Relaxed structures from a DFT study of interstitial H near the interface of orthorhombic HfO2(100) on amorphous SiO2

They can include metastable forms and reference structures, such as a clean host or a free molecule. Learned potentials proposed many of the starting structures, and made any amorphous part.

A periodic cell (HHf50O174Si37, charge -1), relaxed in r2SCAN:
262
Lattice="11.2608 0 0 0.0512 11.2991 0 0 0 25.829" pbc="T T T"
O 11.176 10.242 0.009
O 6.709 1.095 0.119
O 2.856 6.052 0.189
O 4.901 7.667 0.206
O 9.266 1.925 0.312
O 7.217 8.837 0.256
O 4.854 4.164 0.445
O 0.312 6.769 0.355
O 2.463 10.946 0.406
Hf 2.41 1.861 0.956
Hf 9.075 4.128 0.953
Hf 1.077 4.974 0.982
Hf 3.535 9.307 1.085
Hf 11.259 8.6 1.163
Hf 6.801 10.699 1.218
Hf 4.607 5.904 1.28
Hf 10.431 0.621 1.426
Hf 5.878 2.804 1.351
Hf 8.2 7.395 1.393
O 8.754 10.694 1.725
O 4.232 1.61 1.807
O 10.858 3.697 1.864
O 6.549 6.199 1.873
O 1.843 8.438 1.924
O 7.674 3.329 2.426
O 5.329 10.061 2.384
O 0.944 1.095 2.47
O 2.012 3.401 2.483
O 9.903 7.91 2.542
O 8.858 5.599 2.575
O 4.155 7.887 2.642
O 6.482 1.014 2.705
O 3.232 5.572 2.675
O 10.999 10.198 2.663
O 0.731 6.107 2.972
O 7.488 8.619 3.002
O 3.028 10.675 3.036
O 9.763 1.612 3.119
O 5.301 3.973 3.061
Hf 4.61 0.521 3.595
Hf 0.265 2.84 3.619
Hf 7.03 5.101 3.635
Hf 2.421 7.304 3.615
Hf 9.243 9.664 3.693
Hf 5.638 8.56 3.948
Hf 7.92 1.814 4.004
Hf 3.421 4.055 4.017
Hf 10.266 6.286 4.009
Hf 1.264 10.84 3.972
O 3.481 1.952 4.47
O 10.295 4.222 4.524
O 5.794 6.496 4.478
O 1.244 8.748 4.509
O 8.061 11.05 4.516
O 0.504 1.284 5.03
O 9.528 8.08 5.04
O 5.046 10.313 5.008
O 7.271 3.561 5.056
O 2.732 5.804 5.123
O 1.668 3.533 5.23
O 8.429 5.809 5.198
O 3.918 8.051 5.234
O 10.668 10.341 5.241
O 6.142 1.296 5.287
O 4.648 4.245 5.735
O 0.158 6.504 5.738
O 6.912 8.783 5.686
O 2.444 11.037 5.726
O 9.117 2.015 5.761
Hf 2.295 1.791 6.269
Hf 9.069 4.074 6.275
Hf 4.552 6.323 6.263
Hf 0.071 8.6 6.251
Hf 6.824 10.854 6.256
Hf 10.323 0.626 6.594
Hf 5.839 2.868 6.643
Hf 8.084 7.396 6.576
Hf 3.636 9.637 6.594
Hf 1.355 5.11 6.651
O 6.397 6.192 7.101
O 1.91 8.505 7.126
O 8.64 10.768 7.147
O 4.114 1.724 7.177
O 10.893 3.942 7.165
O 0.831 1.123 7.59
O 9.863 7.921 7.626
O 5.394 10.196 7.627
O 7.612 3.42 7.705
O 3.148 5.63 7.687
O 8.749 5.656 7.816
O 4.265 7.933 7.829
O 10.998 10.164 7.796
O 6.511 1.142 7.919
O 1.985 3.366 7.916
O 7.499 8.51 8.326
O 9.741 1.719 8.422
O 5.241 3.919 8.42
O 0.764 6.22 8.353
O 3.068 10.761 8.368
Hf 4.731 0.637 8.924
Hf 0.184 2.864 8.929
Hf 6.921 5.192 8.889
Hf 2.498 7.395 8.86
Hf 9.19 9.69 8.85
Hf 1.219 10.774 9.13
Hf 10.167 6.39 9.168
Hf 7.9 1.913 9.315
Hf 3.415 4.019 9.328
Hf 5.677 8.659 9.263
O 1.194 8.713 9.636
O 5.662 6.56 9.661
O 10.269 4.312 9.816
O 8.21 11.196 9.91
O 3.506 1.936 9.963
O 0.617 1.209 10.098
O 2.709 5.806 10.241
O 9.561 8.129 10.214
O 5.139 10.421 10.21
O 10.655 10.332 10.331
O 7.275 3.694 10.386
O 8.375 5.943 10.374
O 6.144 1.447 10.548
O 3.862 8.163 10.5
O 1.591 3.519 10.605
O 6.967 8.895 10.936
O 4.635 4.285 11.024
O 11.246 6.522 11.016
O 9.095 2.177 11.144
O 2.225 10.79 11.094
Hf 4.434 6.377 11.414
Hf 0.126 8.625 11.419
Hf 2.165 1.538 11.487
Hf 9.01 4.247 11.478
Hf 6.73 10.909 11.593
Hf 9.97 0.398 11.66
Hf 1.228 5.24 11.838
Hf 8.208 7.525 11.824
Hf 5.899 3.031 12.06
O 6.355 6.334 12.121
O 1.821 8.18 12.265
Hf 3.333 9.468 12.284
O 10.813 3.953 12.505
O 8.455 10.991 12.536
O 0.288 1.454 12.605
O 3.015 5.761 12.811
O 3.486 0.925 12.887
O 9.872 8.146 12.868
O 10.988 10.267 12.912
O 6.109 1.229 13.035
O 8.753 5.772 12.959
O 5.204 10.301 12.999
O 4.593 7.708 13.133
O 1.906 3.231 13.236
O 7.451 3.773 13.201
Si 0.288 2.844 13.412
O 4.533 3.361 13.52
Si 6.074 7.191 13.541
O 7.276 8.221 13.533
Si 4.823 0.457 13.689
O 0.81 5.798 13.767
Si 10.331 9.24 14.005
Si 7.787 5.128 14.124
O 2.727 9.808 14.16
Si 2.294 6.063 14.309
Si 3.178 3.442 14.359
O 6.428 5.959 14.574
O 0.337 8.661 14.808
O 11.018 2.654 14.875
O 9.211 9.609 15.11
O 2.902 4.817 15.153
O 2.567 7.381 15.175
Si 1.905 8.868 15.172
O 4.825 0.593 15.302
O 2.89 2.249 15.416
O 8.657 5.014 15.468
O 0.458 0.293 16.006
Si 11.074 1.752 16.223
Si 4.177 1.744 16.269
O 5.096 3.101 16.346
O 9.454 7.368 16.451
O 9.53 1.505 16.631
Si 9.194 8.966 16.62
Si 9.35 5.78 16.734
O 1.834 9.47 16.691
O 10.748 5.015 17.008
O 7.541 3.114 17.141
Si 0.628 10.441 17.171
O 0.581 2.655 17.317
O 7.761 9.216 17.388
O 10.459 9.665 17.384
Si 6.06 3.606 17.549
O 3.861 1.254 17.763
Si 8.667 2.192 17.814
O 6.063 5.2 17.873
Si 11.058 3.843 18.105
O 8.581 5.583 18.132
O 0.996 11.23 18.538
O 7.933 1.031 18.656
O 9.7 3.116 18.668
Si 7.018 8.965 18.849
O 5.634 2.806 18.866
Si 7.189 5.825 18.898
Si 4.328 1.91 19.209
O 7.167 7.403 19.17
O 5.415 9.186 19.165
O 0.673 4.433 19.278
O 1.165 7.007 19.669
Si 8.39 0.137 19.922
O 9.978 0.092 19.888
O 7.803 9.953 19.866
O 3.199 2.727 19.956
Si 0.305 11.005 19.989
O 4.871 0.714 20.15
O 0.419 9.433 20.245
O 7.119 5.065 20.302
Si 1.236 5.507 20.322
O 2.996 8.836 20.348
Si 1.483 8.293 20.595
Si 4.603 8.895 20.57
O 2.781 5.324 20.729
O 0.888 0.566 21.184
O 4.854 3.984 21.232
O 7.97 0.877 21.268
Si 3.17 3.808 21.327
O 5.115 7.537 21.29
H 1.753 3.365 21.472
Si 6.292 4.512 21.593
O 0.249 5.531 21.63
Si 4.686 0.316 21.703
O 4.93 10.017 21.696
O 1.122 7.934 22.142
O 7.195 3.289 22.167
O 3.241 0.701 22.257
Si 7.233 1.709 22.406
Si 1.67 0.78 22.567
O 5.775 1.057 22.638
O 6.241 5.7 22.717
Si 0.458 6.603 22.813
Si 5.35 7.037 22.812
O 3.309 3.822 23.095
O 1.329 2.148 23.344
O 10.336 6.748 23.65
O 3.969 6.832 23.604
O 1.337 10.9 23.645
O 8.133 1.493 23.75
O 6.158 8.167 23.705
O 1.545 6.194 23.923
Si 2.529 2.932 24.157
Si 2.75 6.987 24.664
O 3.348 1.808 24.996
Si 7.909 1.954 25.247
Si 10.136 6.437 25.24
O 2.552 8.507 25.203
Si 5.852 8.671 25.191
Si 1.176 11.086 25.224
O 10.629 4.786 25.517
O 7.406 3.445 25.631
O 1.877 3.591 25.575
O 5.19 10.104 25.582
O 0.592 1.237 25.783
O 8.591 5.899 25.801
O 9.638 7.996 25.821

A periodic cell (HHf50O174Si37, charge -1), relaxed in r2SCAN:
262
Lattice="11.2608 0 0 0.0512 11.2991 0 0 0 25.829" pbc="T T T"
O 11.133 10.281 0.009
O 6.692 1.139 0.07
O 2.851 6.06 0.149
O 4.897 7.707 0.213
O 9.233 1.942 0.25
O 0.311 6.791 0.317
O 7.206 8.892 0.288
O 4.834 4.18 0.423
O 2.42 10.959 0.383
Hf 2.402 1.873 0.934
Hf 9.057 4.132 0.905
Hf 1.066 4.975 0.904
Hf 11.242 8.623 1.147
Hf 3.522 9.34 1.083
Hf 6.789 10.773 1.204
Hf 5.889 2.822 1.306
Hf 4.601 5.921 1.258
Hf 10.394 0.665 1.391
Hf 8.19 7.414 1.38
O 8.733 10.732 1.727
O 4.226 1.617 1.773
O 10.856 3.699 1.807
O 6.539 6.214 1.849
O 1.828 8.452 1.896
O 0.929 1.121 2.431
O 2.014 3.428 2.42
O 7.67 3.355 2.399
O 5.342 10.089 2.393
O 9.899 7.93 2.523
O 8.851 5.618 2.553
O 4.137 7.925 2.639
O 10.98 10.226 2.646
O 6.47 1.059 2.687
O 3.238 5.6 2.66
O 0.721 6.115 2.939
O 5.296 3.991 3.037
O 7.492 8.602 3.02
O 3.015 10.699 3.005
O 9.751 1.646 3.097
Hf 4.601 0.541 3.577
Hf 0.258 2.866 3.582
Hf 7.022 5.12 3.612
Hf 2.404 7.318 3.596
Hf 9.228 9.682 3.681
Hf 5.632 8.581 3.941
Hf 1.247 10.862 3.946
Hf 7.912 1.84 3.991
Hf 3.422 4.076 3.992
Hf 10.259 6.3 3.984
O 3.466 1.972 4.443
O 10.283 4.234 4.498
O 5.785 6.511 4.465
O 1.234 8.769 4.49
O 8.046 11.073 4.504
O 0.492 1.307 4.997
O 7.261 3.581 5.038
O 9.522 8.096 5.027
O 5.03 10.337 5.002
O 2.724 5.822 5.104
O 1.659 3.554 5.202
O 8.424 5.826 5.187
O 3.913 8.069 5.231
O 10.658 10.36 5.23
O 6.132 1.316 5.281
O 9.106 2.034 5.748
O 4.636 4.259 5.718
O 0.154 6.52 5.716
O 6.9 8.806 5.686
O 2.431 11.055 5.706
Hf 2.28 1.808 6.246
Hf 0.059 8.615 6.234
Hf 6.809 10.872 6.249
Hf 9.055 4.091 6.262
Hf 4.541 6.34 6.25
Hf 10.308 0.643 6.579
Hf 5.823 2.884 6.635
Hf 1.345 5.126 6.633
Hf 8.073 7.411 6.565
Hf 3.622 9.654 6.583
O 6.384 6.208 7.095
O 1.897 8.524 7.117
O 8.623 10.791 7.145
O 4.096 1.739 7.166
O 10.879 3.96 7.151
O 0.814 1.141 7.566
O 9.85 7.937 7.614
O 5.38 10.213 7.624
O 7.597 3.434 7.692
O 3.133 5.646 7.672
O 8.734 5.67 7.811
O 4.251 7.951 7.829
O 10.983 10.18 7.786
O 6.489 1.161 7.93
O 1.969 3.382 7.908
O 0.749 6.236 8.337
O 7.485 8.527 8.326
O 9.723 1.737 8.415
O 5.223 3.937 8.414
O 3.053 10.78 8.36
Hf 9.175 9.706 8.844
Hf 4.709 0.647 8.922
Hf 0.167 2.878 8.918
Hf 6.906 5.202 8.883
Hf 2.485 7.405 8.85
Hf 1.203 10.787 9.118
Hf 10.154 6.401 9.159
Hf 7.885 1.922 9.318
Hf 3.397 4.029 9.325
Hf 5.664 8.673 9.264
O 1.185 8.727 9.631
O 5.652 6.573 9.663
O 10.255 4.324 9.814
O 8.209 11.21 9.927
O 3.495 1.949 9.965
O 0.614 1.222 10.076
O 2.694 5.816 10.232
O 9.542 8.14 10.205
O 5.121 10.435 10.215
O 10.645 10.345 10.323
O 7.254 3.701 10.379
O 8.36 5.95 10.376
O 3.846 8.172 10.505
O 6.135 1.451 10.583
O 1.576 3.528 10.611
O 6.946 8.91 10.948
O 4.612 4.29 11.029
O 11.237 6.533 11.003
O 9.084 2.192 11.138
O 2.221 10.804 11.096
Hf 4.418 6.384 11.413
Hf 0.107 8.636 11.405
Hf 2.142 1.548 11.487
Hf 8.986 4.256 11.478
Hf 6.685 10.92 11.63
Hf 9.928 0.401 11.653
Hf 1.201 5.246 11.842
Hf 8.187 7.527 11.822
Hf 5.867 3.033 12.073
O 6.337 6.328 12.128
O 1.795 8.197 12.273
Hf 3.308 9.471 12.288
O 10.784 3.964 12.517
O 0.263 1.465 12.586
O 8.415 11.027 12.556
O 2.986 5.782 12.804
O 9.863 8.133 12.85
O 3.44 0.975 12.924
O 10.947 10.27 12.901
O 8.733 5.771 12.98
O 5.152 10.331 13.035
O 6.051 1.247 13.092
O 4.58 7.709 13.139
O 7.428 3.768 13.191
O 1.858 3.256 13.267
Si 0.243 2.84 13.42
O 4.513 3.405 13.546
Si 6.062 7.187 13.547
O 7.255 8.227 13.525
Si 4.758 0.481 13.747
O 0.785 5.83 13.768
Si 10.312 9.226 13.99
Si 7.77 5.107 14.135
O 2.702 9.835 14.167
Si 2.269 6.105 14.304
Si 3.147 3.491 14.362
O 6.431 5.965 14.589
O 0.32 8.675 14.804
O 10.912 2.603 14.86
O 9.171 9.536 15.086
O 2.888 4.869 15.154
O 2.548 7.416 15.179
Si 1.882 8.9 15.186
O 4.711 0.607 15.373
O 2.863 2.334 15.45
O 8.619 4.9 15.489
O 0.39 0.246 15.937
Si 11.027 1.707 16.213
Si 4.081 1.774 16.35
O 9.464 7.262 16.413
O 5.133 3.009 16.536
Si 9.168 8.859 16.578
O 9.531 1.431 16.749
Si 9.35 5.68 16.73
O 1.787 9.494 16.712
O 10.761 4.939 17.021
Si 0.529 10.429 17.144
O 0.605 2.614 17.257
O 7.726 9.049 17.324
O 10.402 9.59 17.355
O 7.544 2.874 17.471
O 3.556 1.389 17.837
Si 6.067 3.381 17.812
Si 8.759 2.006 18.057
Si 11.101 3.767 18.108
O 8.612 5.463 18.135
O 6.093 4.949 18.206
O 0.7 0.03 18.477
O 9.817 3.015 18.778
Si 7.13 8.8 18.841
O 8.186 0.801 18.945
Si 7.307 5.662 19.047
O 5.527 2.535 19.07
O 7.142 7.237 19.163
O 5.572 9.174 19.196
Si 4.13 1.773 19.332
O 0.768 4.348 19.27
O 1.407 6.907 19.647
O 8.137 9.599 19.802
O 0.635 9.342 19.983
Si 0.387 10.922 20.006
O 4.389 0.395 20.085
Si 8.553 11.111 20.217
Si 1.228 5.448 20.331
O 3.282 2.692 20.386
O 3.16 8.806 20.401
O 10.146 11.215 20.416
O 7.502 5.028 20.512
Si 1.648 8.246 20.533
Si 4.771 8.899 20.603
H 8.252 2.32 21.048
O 2.66 5.111 20.956
O 1.252 0.415 21.062
O 5.12 4.418 21.169
O 5.221 7.514 21.315
Si 3.631 3.925 21.419
O 7.758 0.159 21.566
O 0.194 5.566 21.584
Si 4.749 0.262 21.678
O 5.181 9.994 21.724
Si 6.59 4.637 21.818
O 1.131 7.955 22.054
O 5.765 1.388 22.167
Si 7.422 1.755 22.152
O 3.395 0.444 22.527
Si 1.816 0.666 22.542
O 7.1 3.393 22.637
Si 0.46 6.647 22.768
O 6.468 5.881 22.864
Si 5.444 7.114 22.863
O 3.441 3.717 23.029
O 1.472 2.149 23.114
O 4.04 6.807 23.605
O 10.359 6.801 23.626
O 1.248 10.913 23.631
O 8.133 1.446 23.665
O 6.149 8.306 23.732
O 1.587 6.226 23.839
Si 2.569 2.88 24.1
Si 2.783 7.006 24.627
O 3.358 1.789 24.979
Si 7.886 1.979 25.123
Si 10.13 6.467 25.213
O 2.577 8.522 25.163
Si 5.841 8.741 25.227
Si 1.129 11.113 25.209
O 1.88 3.608 25.45
O 10.623 4.808 25.463
O 7.399 3.466 25.6
O 5.161 10.161 25.617
O 0.58 1.284 25.733
O 8.591 5.923 25.779
O 9.627 8.019 25.803

A periodic cell (HHf50O174Si37, charge +1), relaxed in HSE06:
262
Lattice="11.2608 0 0 0.0512 11.2991 0 0 0 25.829" pbc="T T T"
O 9.656 7.968 0.015
O 11.179 10.215 0.036
O 2.89 6.01 0.145
O 6.725 1.077 0.152
O 4.951 7.636 0.212
O 9.285 1.917 0.306
O 0.361 6.77 0.316
O 7.251 8.848 0.268
O 4.876 4.148 0.423
O 2.458 10.919 0.39
Hf 2.401 1.834 0.955
Hf 9.086 4.121 0.967
Hf 1.106 4.971 0.981
Hf 3.557 9.296 1.093
Hf 11.259 8.57 1.196
Hf 4.624 5.874 1.294
Hf 6.814 10.685 1.267
Hf 10.43 0.606 1.438
Hf 5.881 2.796 1.362
Hf 8.199 7.379 1.406
O 4.226 1.605 1.788
O 8.764 10.711 1.756
O 10.877 3.709 1.859
O 6.559 6.191 1.886
O 1.864 8.427 1.893
O 0.947 1.089 2.45
O 7.671 3.323 2.428
O 2.018 3.383 2.443
O 5.314 10.051 2.399
O 3.19 5.56 2.639
O 8.859 5.591 2.581
O 4.16 7.868 2.643
O 9.889 7.904 2.557
O 6.465 1.013 2.725
O 11 10.188 2.673
O 0.719 6.127 2.943
O 5.29 4.012 3.029
O 7.482 8.646 2.986
O 3.022 10.679 3.022
O 9.773 1.623 3.113
Hf 4.595 0.508 3.601
Hf 0.262 2.834 3.615
Hf 7.036 5.095 3.646
Hf 2.421 7.295 3.61
Hf 9.244 9.657 3.711
Hf 7.924 1.806 4.02
Hf 3.421 4.055 4.009
Hf 10.267 6.278 4.019
Hf 5.639 8.553 3.962
Hf 1.266 10.831 3.978
O 3.494 1.964 4.466
O 10.308 4.223 4.528
O 5.809 6.499 4.486
O 1.255 8.748 4.504
O 8.076 11.056 4.533
O 0.517 1.279 5.019
O 9.535 8.073 5.05
O 5.053 10.314 5.015
O 7.277 3.555 5.055
O 2.746 5.8 5.105
O 1.675 3.532 5.217
O 8.438 5.804 5.205
O 3.931 8.048 5.242
O 10.679 10.335 5.249
O 6.162 1.293 5.312
O 4.659 4.247 5.719
O 0.179 6.51 5.726
O 6.927 8.791 5.681
O 2.464 11.044 5.716
O 9.133 2.022 5.756
Hf 2.297 1.787 6.264
Hf 9.07 4.068 6.282
Hf 4.556 6.316 6.263
Hf 0.076 8.594 6.254
Hf 6.827 10.847 6.267
Hf 10.322 0.623 6.599
Hf 1.357 5.107 6.648
Hf 8.085 7.395 6.585
Hf 3.639 9.634 6.601
Hf 5.833 2.864 6.653
O 6.397 6.206 7.115
O 1.914 8.519 7.133
O 4.112 1.736 7.188
O 10.896 3.958 7.171
O 8.64 10.787 7.17
O 0.827 1.131 7.584
O 9.862 7.928 7.632
O 5.393 10.2 7.638
O 7.607 3.424 7.709
O 3.142 5.637 7.678
O 8.744 5.661 7.821
O 4.264 7.939 7.844
O 10.998 10.168 7.8
O 1.983 3.373 7.917
O 6.497 1.15 7.953
O 0.767 6.234 8.342
O 7.501 8.527 8.332
O 9.739 1.734 8.421
O 5.239 3.939 8.421
O 3.069 10.774 8.364
Hf 4.72 0.629 8.932
Hf 0.181 2.864 8.925
Hf 6.919 5.191 8.889
Hf 2.498 7.392 8.856
Hf 9.195 9.694 8.856
Hf 1.22 10.775 9.13
Hf 10.17 6.39 9.164
Hf 7.898 1.911 9.329
Hf 3.414 4.013 9.329
Hf 5.681 8.664 9.274
O 1.214 8.724 9.649
O 5.679 6.57 9.686
O 10.275 4.324 9.819
O 3.519 1.944 9.978
O 8.25 11.212 9.958
O 0.629 1.21 10.094
O 2.725 5.806 10.242
O 9.562 8.13 10.219
O 5.15 10.426 10.228
O 10.669 10.33 10.332
O 7.271 3.696 10.397
O 8.379 5.946 10.38
O 3.87 8.161 10.521
O 6.161 1.445 10.602
O 1.594 3.523 10.607
O 4.632 4.281 11.044
O 11.263 6.535 11
O 6.971 8.912 10.956
O 9.107 2.197 11.139
O 2.26 10.805 11.101
Hf 4.448 6.372 11.419
Hf 0.125 8.625 11.408
Hf 2.163 1.539 11.483
Hf 9.009 4.253 11.466
Hf 9.937 0.401 11.643
Hf 6.711 10.919 11.642
Hf 1.233 5.249 11.824
Hf 8.203 7.529 11.818
Hf 5.89 3.031 12.076
O 6.366 6.325 12.154
O 1.809 8.199 12.29
Hf 3.335 9.455 12.276
O 10.809 3.978 12.5
O 0.272 1.468 12.601
O 8.438 11.04 12.575
O 3.009 5.775 12.813
O 3.454 1.002 12.942
O 9.87 8.149 12.867
O 10.969 10.281 12.903
O 8.765 5.779 12.971
O 5.156 10.348 13.044
O 6.076 1.253 13.103
O 4.603 7.707 13.146
O 1.889 3.264 13.239
O 7.447 3.78 13.217
Si 0.281 2.863 13.38
O 7.277 8.233 13.538
O 4.533 3.396 13.571
Si 6.083 7.202 13.554
Si 4.774 0.502 13.74
O 0.8 5.821 13.757
Si 10.322 9.253 13.982
Si 7.783 5.139 14.104
O 2.718 9.832 14.16
Si 2.278 6.094 14.292
Si 3.155 3.489 14.351
O 6.461 5.985 14.609
O 0.31 8.7 14.833
O 11.006 2.688 14.858
O 9.191 9.604 15.093
O 2.874 4.856 15.159
O 2.541 7.402 15.177
Si 1.895 8.889 15.15
O 4.748 0.662 15.374
O 2.822 2.33 15.451
O 8.667 4.995 15.473
O 0.409 0.285 15.958
Si 11.06 1.742 16.148
Si 4.074 1.808 16.319
O 5.014 3.15 16.465
O 9.393 7.379 16.521
O 9.513 1.546 16.605
Si 9.175 8.999 16.596
Si 9.372 5.797 16.675
O 1.825 9.49 16.681
O 10.805 5.084 16.993
Si 0.607 10.439 17.128
O 7.447 3.087 17.238
O 0.543 2.615 17.305
O 7.751 9.274 17.372
O 10.435 9.682 17.371
Si 5.971 3.608 17.663
O 3.676 1.401 17.845
Si 8.599 2.135 17.754
Si 11.172 3.89 18.006
O 6.077 5.19 18.034
O 8.637 5.451 18.127
O 0.944 11.287 18.471
O 9.629 3.285 18.557
H 9.088 4.183 18.581
O 8.025 1.017 18.711
Si 7.058 8.966 18.828
Si 7.265 5.839 18.944
O 5.528 2.81 18.984
O 7.339 7.408 19.114
O 5.46 9.073 19.16
Si 4.247 1.874 19.305
O 0.669 4.351 19.304
O 1.287 6.903 19.66
O 7.805 9.947 19.875
Si 0.363 10.939 19.939
O 10.024 -0.001 19.972
Si 8.447 0.091 19.98
O 4.755 0.59 20.111
O 0.546 9.36 20.053
O 3.28 2.676 20.343
O 7.407 5.103 20.356
Si 1.183 5.453 20.362
O 3.086 8.722 20.399
Si 1.55 8.232 20.557
Si 4.692 8.803 20.59
O 2.647 5.098 20.881
O 0.998 0.462 21.122
O 5.077 4.335 21.197
O 8.019 0.88 21.285
O 5.227 7.457 21.314
Si 3.56 3.896 21.413
O 0.192 5.514 21.636
Si 4.701 0.218 21.693
Si 6.571 4.629 21.67
O 5.069 9.946 21.671
O 1.055 7.93 22.067
O 7.272 3.28 22.18
O 3.271 0.481 22.322
Si 7.259 1.692 22.421
O 5.762 1.107 22.521
Si 1.699 0.679 22.55
O 6.504 5.782 22.796
Si 0.455 6.613 22.819
Si 5.474 7.039 22.87
O 3.35 3.671 23.001
O 1.38 2.15 23.137
O 4.09 6.703 23.605
O 1.264 10.887 23.65
O 10.358 6.742 23.666
O 6.182 8.23 23.724
O 8.1 1.447 23.775
O 1.633 6.218 23.823
Si 2.499 2.854 24.126
Si 2.837 6.959 24.641
O 3.303 1.736 24.939
O 2.67 8.482 25.141
Si 5.878 8.679 25.232
Si 1.159 11.062 25.239
Si 7.915 1.932 25.278
Si 10.157 6.426 25.264
O 1.876 3.576 25.489
O 10.648 4.788 25.525
O 7.419 3.426 25.63
O 5.207 10.099 25.62
O 0.591 1.225 25.755
O 8.61 5.885 25.809
